Simulation summary

DFT-LDA predicts that SiSn (No. 186) (remark: doubtful: the gap is so narrow that the bands may be crossed or inverted) has a calculated band gap of 0.13 eV.
GGA-PBEsol predicts that the titanium cobalt iridium phosphide Ti<sub>4</sub>Co<sub>3</sub>IrP<sub>4</sub> (No. 215) has a median energy of the optical transitions of 3.440 eV.
r²SCAN predicts that Al<sub>2</sub>Ga<sub>3</sub>P<sub>4</sub>Sb (No. 160) ((11-20) biaxial strain, ε = -1.5%) has a lattice constant a of 3.919 Å, a lattice constant c of 47.80 Å, a density of 3.939 g/cm³, a mean distance to the nearest neighbour of 2.362 Å, a shortest distance from Ga to its first shell of neighbours of 2.329 Å and a longest distance from Ga to its first shell of neighbours of 2.606 Å.
WC gives the Ta-Nb compound Ta<sub>5</sub>Nb<sub>3</sub> (No. 123) (+1.5% equibiaxial strain in (001), other strain components zero) a density of states within about 0.2 eV of the Fermi level of 1.529 states/eV per atom.
PET-OMat-S (machine-learned potential) gives Au<sub>2</sub>MgS<sub>3</sub>SeSi (No. 8) a formation energy of -0.48 eV per atom.
r2SCAN+D3(BJ) gives TaTe2 (P-6m2) a density of 8.970 g/cm³, a mean distance to the nearest neighbour of 2.791 Å, a lattice constant a of 3.691 Å, a lattice constant c of 27.37 Å and a mean distance from the Te site to its 3 nearest neighbours of 2.792 Å. In experiments on TaTe2 (phase not stated), the density is 9.4 g/cm³ (monoclinic).
r²SCAN predicts that cubic Ba2BiTaO6 (Fm-3m) has a hole mass (harmonic mean over directions) of 0.357 m_e.
GFN1-xTB (tight binding) gives Ge5Si7C4 (Pm) (at 5 GPa) a density of states within about 0.4 eV of the Fermi level of 0.084 states/eV per atom.
GGA-PBEsol gives Hg<sub>6</sub>Mg<sub>2</sub>S<sub>5</sub>Se<sub>3</sub> (No. 156) ((11-20) biaxial strain, ε = -2.4%) an energy relative to the unstrained cell of 6.174 meV/atom and a mean in-plane stress, positive in tension of -1.538 GPa.
GGA-PBEsol gives Ca3Ga3Si2SbO14 (P321) (+3% biaxial strain in the (0001) plane, other dimensions held) an energy relative to the unstrained cell of 14.22 meV/atom and a mean in-plane stress, positive in tension of 6.179 GPa.
HSE predicts that UFeS3 (Cmcm) (remark: doubtful: it relaxed to a cell whose proportions differ from the given one's by over 8%) has a calculated band gap of 1.54 eV.
MACE-MPA-0 (machine-learned potential) gives the Ni-Au-Ag-Sn compound Ni<sub>8</sub>AuAgSn<sub>2</sub> (No. 156) a formation energy of 0.01 eV per atom.
HSE predicts that a sheet of Nb2S3Te (remark: doubtful) has a work function of 6.01 eV.
PET-OMat-S (machine-learned potential) gives the Ni-Pt-Al compound NiPt<sub>4</sub>Al<sub>5</sub> (No. 156) a bulk modulus of 135 GPa.
PBEsol+SOC predicts that the Ti-Rh-Pd-Ga compound TiRhPdGa (No. 216) has a density of states within about 0.2 eV of the Fermi level of 0.875 states/eV per atom.
GGA-PBEsol gives MnAl2 (P4/mmm) a longitudinal speed of sound in a polycrystal of 7.420 km/s, a transverse speed of sound in a polycrystal of 4.484 km/s and an elastic Debye temperature of 590.8 K.